Computed values

tetragonal Sb₂Ga₂O₄SeS (I4mm) | r2SCAN (remark: doubtful: the cell and its end members may not have kept one structure) | formation energy referenced to the P4mm phases of SbGaO₂S and SbGaO₂Se 4.776 meV per atom